Computed values

ScPt8 (I4/mmm) by r2SCAN -> wavelength of the dip in reflectivity 420 nm, reflectance at the dip 54 %
RhTi4C2S (P-6m2, No. 187) by r2SCAN -> wavelength of the dip in reflectivity 440 nm, reflectance at the dip 44 %
Rh2RuTa3 (P4/mmm, No. 123) by r2SCAN -> wavelength of the dip in reflectivity 720 nm, reflectance at the dip 51 %
GaCuCa (Pnma, No. 62) by r2SCAN -> wavelength of the dip in reflectivity 610 nm, reflectance at the dip 56 %
RhRu3Y4 (P4/mmm, No. 123) by r2SCAN -> wavelength of the dip in reflectivity 440 nm, reflectance at the dip 35 %
SnGaPd4La2 (P-3m1, No. 164) by r2SCAN -> wavelength of the dip in reflectivity 540 nm, reflectance at the dip 33 %
AlCu2GeS4 (I-42m, No. 121) by r2SCAN -> wavelength of the dip in reflectivity 490 nm, reflectance at the dip 15 %
Ga6Nd (P4/nbm, No. 125) by r2SCAN -> wavelength of the dip in reflectivity 480 nm, reflectance at the dip 62 %
BaCuTe2S4 (I-42m) by r2SCAN -> wavelength of the dip in reflectivity 400 nm, reflectance at the dip 26 %
Mg6YCa2 (P6/mmm, No. 191) by r2SCAN -> wavelength of the dip in reflectivity 570 nm, reflectance at the dip 61 %
ScCrRh2 (P4/mmm) by r2SCAN -> wavelength of the dip in reflectivity 390 nm, reflectance at the dip 41 %
Sn3Ag4Sr2Ge (P-4m2, No. 115) by r2SCAN -> wavelength of the dip in reflectivity 490 nm, reflectance at the dip 33 %
PtPd3Hf2 (P4mm, No. 99) by r2SCAN -> wavelength of the dip in reflectivity 490 nm, reflectance at the dip 36 %
LaCu13 (Fm-3c) by r2SCAN -> wavelength of the dip in reflectivity 510 nm, reflectance at the dip 56 %
Pt8LaSrB2 (P6/mmm, No. 191) by r2SCAN -> wavelength of the dip in reflectivity 480 nm, reflectance at the dip 48 %
IrSc2 (Pnma, No. 62) by r2SCAN -> wavelength of the dip in reflectivity 540 nm, reflectance at the dip 44 %
RhTiBaP2 (I-4m2, No. 119) by r2SCAN -> wavelength of the dip in reflectivity 640 nm, reflectance at the dip 32 %
GaPd6W (P4/mmm, No. 123) by r2SCAN -> wavelength of the dip in reflectivity 650 nm, reflectance at the dip 60 %
Zn2Ni3Mn (P4/mmm, No. 123) by r2SCAN -> wavelength of the dip in reflectivity 400 nm, reflectance at the dip 40 %
RuMg23La6 (Fm-3m, No. 225) by r2SCAN -> wavelength of the dip in reflectivity 430 nm, reflectance at the dip 62 %
Ba2IrSbN (P4/mmm) by r²SCAN+rVV10 -> wavelength of the dip in reflectivity 510 nm, reflectance at the dip 31 %
Au3La2Ca (Cmmm, No. 65) by r2SCAN -> wavelength of the dip in reflectivity 400 nm, reflectance at the dip 20 %
Zr2HfMgC (P4/mmm, No. 123) by r2SCAN -> wavelength of the dip in reflectivity 580 nm, reflectance at the dip 45 %
GaRu2Y2 (Immm, No. 71) by r2SCAN -> wavelength of the dip in reflectivity 630 nm, reflectance at the dip 49 %